Within r2SCAN+rVV10, monolayer puckered GeS (free-standing) containing Al_Ge (remark: a lower bound, as the guest's own compounds aren't counted; not checked against measurements) is found to have an E_f (q = 0, Ge-rich, μ_Al = μ(fcc Al)) of -0.70 eV and an E_f (q = 0, S-rich, μ_Al = μ(fcc Al)) of -1.03 eV.